First-principles data

| Crystal | Symmetry | Theory | Theoretical electronic band gap [eV] | observed |
|---|---|---|---|---|
| rhombohedral Bi2SnS4 | No. 166 | r2SCAN | 0.9 | Bi2SnS4 (hexagonal): band gap 0.54 eV |